DFT results

Compound & System & Theory & Kinetic energy of the SiF along the normal (at 8.8 fs) [eV] & Kinetic energy of the SiF along the normal (at 19.3 fs) [eV] & Kinetic energy of the SiF along the normal (at 31.3 fs) [eV] & Kinetic energy of the SiF along the normal (at 44.8 fs) [eV] & Kinetic energy of the SiF along the normal (at 61.3 fs) [eV] & Kinetic energy of the SiF along the normal (at 80.8 fs) [eV] \\
\hline
H-terminated Si(100)-(2×1) (initially one H per dimer atom) with 0.8 H atoms per nm² replaced by F & recoil ejection of SiF from the surface, 8.685 eV of recoil energy imparted along the outward normal to the entire SiF moiety, attached via 3 Si–Si bonds with its Si lying 1.51 Å beneath the topmost atom, 1.18 nm² simulation cell, 0 K, single run & r²SCAN molecular dynamics & 7.69 & 5.37 & 3.39 & 2.48 & 1.96 & 1.37 \\